Calculated properties

According to DFT (PBEsol), Pb3SnSe4 in R-3m (-3% biaxial strain in the (0001) plane, other dimensions held) has a lowest optical phonon frequency at Γ (imaginary shown as negative) of 45.54 cm^-1.
According to DFT (PBEsol), Ca2NSbSr in P4/mmm has a lowest optical phonon frequency at Γ (imaginary shown as negative) of 71.06 cm^-1.
According to PET-OMat-S (machine-learned potential), VMn2Si in Fm-3m (at 7.5 GPa) has a lowest optical phonon frequency at Γ (imaginary shown as negative) of 259.3 cm^-1.
According to PET-OMat-S (machine-learned potential), HgAlPSe in R3m has a lowest optical phonon frequency at Γ (imaginary shown as negative) of 46.69 cm^-1, an average lattice thermal conductivity at 300 K of 2.891 W/m-K, an in-plane (⊥ c) lattice thermal conductivity at 300 K of 3.345 W/m-K, a lattice thermal conductivity κL along c at 300 K of 1.982 W/m-K and an average lattice thermal conductivity of the isotopically pure crystal at 300 K of 2.905 W/m-K.
According to DFT (PBEsol), omega-phase zirconium has a lowest optical phonon frequency at Γ (imaginary shown as negative) of 67.68 cm^-1.
At the PET-OMat-S (machine-learned potential) level, MnSn in P213 (cell parameters taken from MnGe) shows a lowest optical phonon frequency at Γ (imaginary shown as negative) of 135.1 cm^-1.
At the SevenNet-l3i5+D3(BJ) (machine-learned potential) level, RbAgO2 in Pmmm (on the lattice of KAgO2) shows a lowest optical phonon frequency at Γ (imaginary shown as negative) of 80.56 cm^-1.
At the DFT (PBEsol) level, InSTeY in R3m shows a lowest optical phonon frequency at Γ (imaginary shown as negative) of 58.81 cm^-1, an average high-frequency dielectric constant of 11.70 and a long-wavelength index of refraction (isotropic average) of 3.420.